InAlSe3 [C2/m] by vdW-DF-cx → theoretical bandgap 0.56 eV
monoclinic NiP2, +3% biaxial strain parallel to (010), zero out-of-plane strain by M06-SX (remark: doubtful: the k-points may have missed a band edge, or a crossing of bands) → theoretical bandgap 1.43 eV [expt.: unstrained NiP2 (C2/c): optical gap = 0.73 eV (300 K, direct)]
AlSeCl7 [P1], under 8 GPa by r2SCAN0 → theoretical bandgap 4.81 eV
IrSCl [P3m1] by DD-PBE0 → theoretical bandgap 2.40 eV
LaCu2Zn2 [I4/mmm], under biaxial strain of +3% in the (110) plane by HSE06 → theoretical bandgap 0.00 eV
Pd2Ga3 [P-3m1] by HISS → theoretical bandgap 0.00 eV
Zr3SnO8 [Immm] by HSE06 → theoretical bandgap 4.25 eV
4H-SiC [P63mc], at 7.5 GPa by HSE06 → theoretical bandgap 3.24 eV [expt.: SiC (4H, P63mc) at ambient pressure: band gap = 3.2 eV (298 K)]